DFT results

Q: What does DFT (LDA) give for an InSnI₃(0001) slab (R-3, #148) (7.8 Å slab) (remark: doubtful: it includes the strain energy of another functional's geometry)?
A: The surface energy per unit area is 0.14 J/m^2.

Task: estimate the DFT-r2SCAN result for a neutral Ge vacancy in Ca3Au4Ge2 (C2/m) (36-atom cell, from the pure elements).
Answer: energy of formation 1.13 eV

Q: What does DFT-r2SCAN give for a TiTaNbIr(110) slab (F-43m, #216) (6.7 Å slab)?
A: The calculated energy band gap is 0.00 eV.

Task: estimate the DFT-PBEsol result for a Rh₈Sn(001) slab (I4/mmm, #139) (5.8 Å slab).
Answer: workfunction 5.03 eV

Task: estimate the DFT-PBEsol result for ordered Hg₀.₇₅Zn₀.₂₅Se₀.₂₅Te₀.₇₅ (Pmm2, #25).
Answer: calculated energy band gap 0.00 eV

Task: estimate the MACE-MPA-0 (machine-learned potential) result for the neutral Cd vacancy (V_Cd) in CsAuCdSe₂ (C2/m, #12) (30-atom cell, chemical potentials of the pure elements).
Answer: energy of formation 1.68 eV

Task: estimate the DFT-HSE06 result for a Sr₂SbBr(101) slab (I4₁/amd, #141) (17.5 Å slab).
Answer: electron affinity 1.51 eV

Task: estimate the DFT-HSE06 result for a neutral As-on-Ga antisite (site 1 of 2) in In4Ga2PAs5 (Pm) (24-atom cell).
Answer: calculated HOMO-LUMO energy gap ΔE_HL 0.000 eV

Task: estimate the HSEsol result for La₂AgSi₂ (C2/m, #12).
Answer: calculated energy band gap 0.00 eV

Q: What does rigid-ion Morse (force field) give for ordered Ba₀.₅Sr₀.₅Mg₂Ti₂O₇ (Cm, #8)?
A: The transverse acoustic velocity v_T in polycrystalline form is 3.707 km/s and the elastic-constant Debye temperature T_D is 540.8 K.

Task: estimate the TM result for the neutral O vacancy (V_O) (site 1 of 2) in Ca₃RuO₆ (R-3, #148) (supercell size: 40 atoms).
Answer: net spin magnetic moment per cell 10 μ_B and largest local spin magnetic moment μ_spin 1.784 μ_B

Task: estimate the DFT-r2SCAN result for the neutral vanadium vacancy (Vac_V) in TiV₂MoO₁₀ (P4, #75) (supercell size: 28 atoms).
Answer: net spin magnetic moment per cell 1 μ_B

Task: estimate the PET-OMat-S (machine-learned potential) result for the (11-20) surface of RhNiCu2 (R-3m) (5.1 Å film).
Answer: surface energy per unit area 2.05 J/m^2

Task: estimate the r2SCAN+rVV10 result for a substitutional Mn impurity at the Sc site (Mn_Sc) in Sc₆MoO₁₂ (R-3, #148) (1 in every 18 substituted) (remark: doubtful: it includes the strain energy of another functional's geometry).
Answer: substitution energy E_sub 4.70 eV

Q: What does DFT-r2SCAN give for neutral C in an interstitial position (Cᵢ) in Mg₃Y₃CuZnGa (P3, #143) (supercell size: 27 atoms)?
A: The maximum change in position of a host atom is 0.187 Å.

Task: estimate the r2SCAN+rVV10 result for a substitutional Fe impurity at the Ni site (Fe_Ni) in Sc₃NiZn₂ (C2/m, #12) (1 in every 4 substituted).
Answer: substitution energy E_sub 1.20 eV

Task: estimate the DFT-HSE06 result for an In₂SnBr₂I₂(010) slab (C2/m, #12) (10.8 Å slab).
Answer: ionization energy 5.39 eV

Q: What does DFT (LDA) give for a substitutional N impurity at the O site (N_O) in BaSr₃Sb₂O (I4mm, #107) (1 in every 5 substituted) (remark: doubtful: it includes the strain energy of another functional's geometry)?
A: The substitution energy E_sub is 4.51 eV.

Q: What does DFT-r2SCAN give for S substituting for N (site 2 of 5) in Ga2Al4N5As (Cm) (1 in 10) (remark: doubtful)?
A: The substitution energy E_sub is 1.13 eV.

Q: What does DFT-PBEsol give for ordered Sn₀.₅Ge₀.₅ (P6₃/mmc, #194)?
A: The formation energy per atom is 0.03 eV per atom.

Task: estimate the DFT-PBEsol result for a Nb₂Ni₇(001) slab (C2/m, #12) (17.6 Å slab).
Answer: workfunction 5.16 eV

Q: What does DFT-HSE06 give for the neutral Au vacancy (V_Au) in Pd₂AuIn (P4/mmm, #123) (32-atom cell, chemical potentials of the pure elements) (remark: doubtful: it includes the strain energy of another functional's geometry)?
A: The energy of formation is 1.32 eV.

Task: estimate the rev-vdW-DF2 result for ordered MgAcGeI₀.₂₅Br₀.₇₅ (Pm, #6).
Answer: density 5.487 g/cm³, mean nearest-neighbour distance 2.984 Å, cell length a 7.895 Å, b 4.560 Å, c lattice constant 14.22 Å and conventional unit cell angle β 100.7 degrees

Task: estimate the DFT-r2SCAN result for Sn substituting for Ga (site 3 of 3) in Ca2Zn3Ga4Si (C222) (1 in 12).
Answer: density of states within about 0.4 eV of the Fermi energy 0.247 states/eV per atom

Task: estimate the DFT-r2SCAN result for the (001) surface of BaCu2S2 (Pnma) (5.1 Å film).
Answer: mean nearest-neighbour distance 2.411 Å, slab thickness between the outermost nuclei 3.627 Å and minimum interatomic distance 2.245 Å

Q: What does DFT-PBEsol give for HfSbTe (Immm, #71) (remark: without LO-TO splitting)?
A: The ω_max(Γ) is 228 cm-1.

Task: estimate the DFT-r2SCAN result for ordered Al₂Te₂.₅S₀.₅ (Cm, #8).
Answer: orientationally averaged effective hole mass (harmonic average) 0.404 m₀ and formation energy referenced to the I41md phases of Al₂S₃ and Al₂Te₃ -0.932 meV atom⁻¹

Q: What does PBEsol+DMFT give for CoPt₂Al (P4/mmm, #123)?
A: The largest screened d-shell local moment in the paramagnetic phase is 1.383 μ_B and the max. d-shell μ_inst is 1.777 μ_B.

Task: estimate the DFT-PBEsol result for the neutral Pd vacancy (V_Pd) in PdAu₄In (C2/m, #12) (supercell size: 36 atoms).
Answer: density of states within about 0.4 eV of the Fermi energy 0.321 states/eV per atom

Q: What does DFT-PBEsol give for LiTiIrSi (F-43m)?
A: The calculated largest gap near E_F is 0.941 eV and the calculated HOMO-LUMO energy gap ΔE_HL is 0.941 eV.

Q: What does DFT-r2SCAN give for a substitutional P impurity at the O site (P_O) in CdPbO₃ (R-3, #148) (1 in every 18 substituted)?
A: The net spin magnetic moment per cell is 1.04 μ_B and the largest local spin magnetic moment μ_spin is 0.556 μ_B.

Q: What does PET-MAD-S 1.6 (machine-learned potential) give for Ba₃Sr₂SnS₆ (C2, #5)?
A: The transverse acoustic velocity v_T in polycrystalline form is 2.449 km/s and the elastic-constant Debye temperature T_D is 260.5 K.